Simulation summary

We ran LDA on tetragonal bismuth oxychloride and found that its hole mass (harmonic mean over directions) is 0.987 m_e. When MgCdSn₂O₆ (R3, rhombohedral) (under uniaxial strain of +1.5% in the [0001] direction) is calculated with GGA-PBEsol, the hole mass (harmonic mean over directions) is 2.160 m_e, the energy relative to the unstrained cell is 1.137 meV/atom and the uniaxial stress, positive in tension is 2.267 GPa. We ran r²SCAN on ordered AlP₀.₇₅As₀.₂₅ (Amm2, orthorhombic) and found that its hole mass (harmonic mean over directions) is 0.355 m_e. When 6H-SiC (P63mc) (+0.5% biaxial strain in the (0001) plane) is calculated with GFN1-xTB (tight binding), the hole mass (harmonic mean over directions) is 0.886 m_e, the energy relative to the unstrained cell is 0.858 meV/atom and the mean in-plane stress, positive in tension is 2.418 GPa. When unstrained SiC (6H, P63mc) is measured, the hole mass is 1 m_e (single overall value). We ran LDA on gallium nitride (P6₃/mmc, hexagonal) and found that its hole mass (harmonic mean over directions) is 1.623 m_e. In experiments on GaN (wurtzite, P63mc), the hole mass is 0.8 m_e (approximate). When LaSO (Cmce) (+0.75% uniaxial strain along [100]) is calculated with GGA-PBE (remark: doubtful), the hole mass (harmonic mean over directions) is 0.876 m_e. We ran GGA-PBEsol on Ni₄TiSiO₈ (F4̄3m, cubic) and found that its hole mass (harmonic mean over directions) is 1.613 m_e, its shear modulus (Hill average) is 68.47 GPa, its Young's modulus (Hill average) is 185.1 GPa, its elastic constant C11 is 308.1 GPa, its elastic constant C12 is 158.7 GPa and its elastic constant C44 is 64.60 GPa. When MgZnO2 (Ima2) is calculated with GGA-PBEsol, the hole mass (harmonic mean over directions) is 0.790 m_e.